ZrNi2Si2 in I4/mmm, Au_Ni defect, substitution level 1/10 by r2SCAN+rVV10 → density of states within about 0.4 eV of the Fermi level 0.535 states/eV per atom
Sb8Se3 in C2/m, Te_Se defect (3-fold site), substitution level 1/9 by rVV10 → density of states within about 0.4 eV of the Fermi level 0.181 states/eV per atom
NbAuAl2 in P4/mmm by M11-L → density of states within about 0.4 eV of the Fermi level 0.287 states/eV per atom
Ti4AuZnC2 in P-6m2, Sn_Zn defect, substitution level 1/4 by r2SCAN+SOC → density of states within about 0.4 eV of the Fermi level 0.586 states/eV per atom
Ca2ZnGa3Al4 in P-4m2, Sn_Ga defect (4-fold site), substitution level 1/12 by DFT-LDA → density of states within about 0.4 eV of the Fermi level 0.258 states/eV per atom
ordered NbW0.5Mo0.5Se4 in P3m1 by HSE06 hybrid DFT → density of states within about 0.4 eV of the Fermi level 0.323 states/eV per atom
CoAl3 in P4_2/mnm by r2SCAN meta-GGA → density of states within about 0.4 eV of the Fermi level 0.297 states/eV per atom
SrRhAl4Si2 in P4/mmm, Ga substituting for Al, 1 in 16 by r2SCAN meta-GGA → density of states within about 0.4 eV of the Fermi level 0.225 states/eV per atom